Calculated properties

compound & system & theory & remark & result \\
\hline
antiparallel bilayer of CdI2-type ZnCl2 on GaS midway between AbbA BaC and AbbA CbA stacking & stacking listed bottom to top, anions in uppercase, layers strained to a common in-plane lattice constant & r2SCAN+rVV10 & not checked against measurements & energy relative to AbbA BaC stacking 11.92 meV per unit cell; interlayer spacing between the facing atomic planes 3.259 Å; electrostatic potential step (vacuum above minus below) 66.8 mV \\
ZrSSe monolayer on a GaSe monolayer in AbbA CbA stacking, with ZrSSe ordered Se-Zr-S from the bottom & stacking listed bottom to top, anions in uppercase, layers strained to a common in-plane lattice constant & LDA & not checked against measurements & energy relative to AbbA BaC stacking -26.39 meV per unit cell; interlayer spacing between the facing atomic planes 2.888 Å; electrostatic potential step (vacuum above minus below) -85.4 mV; interlayer shear mode of rigid layers 20.0 cm-1; interlayer breathing mode of rigid layers 33.0 cm-1 \\